Compound, Symmetry, Method, Mean atomic volume [Å^3/atom]
gallium tantalum oxide GaTaO4, "Pna2_1, orthorhombic", DFT (PBEsol), 10.7